Computed values

sodium molybdate [#141], Mn(Na) center, 1 of 8 replaced; PBEsol (remark: doubtful); calculated widest band gap in the vicinity of the Fermi level: 1.122 eV; vs lab value: undoped Na2MoO4 (Fd-3m): optical gap = 4.57 eV (absorption edge from [F(R)hv]^2 plot, UV-Vis diffuse reflectance)
Mg₅ZnO₆ [#12], V(Mg)× center (site 1 of 3), 24 atoms/cell; r2SCAN; calculated widest band gap in the vicinity of the Fermi level: 4.396 eV; calculated highest occupied to lowest unoccupied eigenvalue gap: 0.000 eV